Computed values

Compound	Space group	System	Method	Computed band gap [eV]	experimental value
SiGe	R-3m	under biaxial strain of +1.5% in the (0001) plane	HSE06	0.98	Si0.5Ge0.5 (alloy, amorphous): optical gap 1.45 eV (film, hydrogenated a-Si,Ge:H, about 50 at.% Ge, glow discharge, Tauc plot)